DFT results

W2MoReS8 in Pmm2; PET-MAD-S 1.6 (machine-learned potential) (remark: doubtful: it includes the strain energy of another functional's geometry); ΔHf: -0.81 eV atom⁻¹
orthorhombic MgSiN2 in Pna21; DFT (r2SCAN) (remark: doubtful: it includes the strain energy of another functional's geometry); ΔHf: -1.37 eV atom⁻¹
ordered Ga0.2Al0.8P in I-4; PET-OMat-S (machine-learned potential); ΔHf: -0.59 eV atom⁻¹
SbGaSe2Te in R3m, ultrathin sheet, 1 layer thick; PBE+D3(BJ); ΔHf: -0.22 eV atom⁻¹